Computed values

Task: estimate the r2SCAN+rVV10 result for KCaHoBr6 [P-31c].
Answer: mean Bader basin volume (K) 22.2 Å³, mean Bader basin volume (Ca) 13.7 Å³, mean Bader basin volume (Ho) 15.5 Å³ and mean Bader basin volume (Br) 43.0 Å³

Task: estimate the HSE06 hybrid DFT result for KBa2WO6 [P2_1/c].
Answer: sizes of the largest moments within atomic spheres (O) 0.27 μB

Q: What does r2SCAN meta-GGA give for SrNiCu [P-6m2]?
A: The mean Bader charge (Sr) is 1.33 e, the mean Bader charge (Ni) is -0.70 e and the mean Bader charge (Cu) is -0.63 e.

Q: What does r2SCAN meta-GGA give for Y2Pt3Cu [P63/mmc]?
A: The colour CIELAB (L*) is 80, the colour CIELAB (a*) is -1, the colour CIELAB (b*) is -4 and the colour CIELAB (C*) is 4.